First-principles data

| Formula | System | Functional | Remark | Infrared band strength per cell for out-of-plane polarisation [km/mol] |
|---|---|---|---|---|
| Si(100)-(2×1)-H phase with all dimers doubly occupied as H–Si–Si–H | band of the antisymmetric C-H stretch of CH3 bonded to N (the lower in wavenumber of 2 such; 5 modes per cell) at the reacting site after the step Si-H* + HfCp(NMe2)3 → Si-Hf(C5H5)(NMe2)2* + HNMe2, slab model with a cell area of 1.2 nm² | rev-vdW-DF2 | not checked against measurements; the product may have lower forms | 37 |